Calculated properties

[MS1] lithium gallium hydride (Li3GaH6) in C2/m, no. 12: CBM effective mass = 0.49 m0
[WC] magnesium mercury selenide (Mg2Hg3Se5) in I-4m2, no. 119: CBM effective mass = 0.05 m0
[r2SCAN+D3(BJ)] Bi2 Sb2 Sc2 Te9 in Cm, no. 8: CBM effective mass = 1.02 m0
[DFT (LDA)] C12H10P2Te2 in P1, no. 1, at 4 GPa (remark: doubtful: the gap is so narrow that the bands may be inverted): CBM effective mass = 2.14 m0
[rev-vdW-DF2] C18H12P4 in P-1, no. 2, at 1 GPa: CBM effective mass = 0.97 m0
[mBJ] GeTiO3 in Pm-3m (remark: doubtful): CBM effective mass = 0.77 m0
[DFT (LDA)] magnesium aluminum selenide (Mg2Al2Se5) in P-3m1, no. 164, at 3 GPa: CBM effective mass = 0.18 m0
[DFT-PBEsol] magnesium indium oxide (Mg3In2O6) in R3m, no. 160: CBM effective mass = 0.29 m0
[DFT-PBEsol] Au1 I1 O2 Pb2 in R-3m, no. 166: CBM effective mass = 0.44 m0
[r2SCAN+D4] Br9 C7 N1 in Fdd2, no. 43 (remark: doubtful): CBM effective mass = 3.61 m0
[DFT (LDA)] dilithium cyanamide in I4/mmm, no. 139, +1% biaxial strain in the (001) plane: CBM effective mass = 0.71 m0
[DFT (r2SCAN)] Hg2 Mg4 S3 Se3 in P3m1, no. 156: CBM effective mass = 0.17 m0
[DFT (r2SCAN)] beryllium cadmium telluride (BeCd5Te6) in P3m1, no. 156: CBM effective mass = 0.11 m0
[GLLB-SC] baddeleyite-type TiO2 in P21/c, +3% uniaxial strain along [010], other dimensions held (remark: doubtful): CBM effective mass = 2.08 m0; vs measured: unstrained TiO2 (anatase, I41/amd): electron mass = 1 m_e (single crystal)
[DFT (r2SCAN)] Al1 Au1 S1 Te1 in I2_12_12_1, no. 24: CBM effective mass = 0.13 m0
[DFT-PBEsol] Cd1 Cs4 H2 Sb2 Zn1 in Pm, no. 6, +0.5% uniaxial strain along [001]: CBM effective mass = 0.39 m0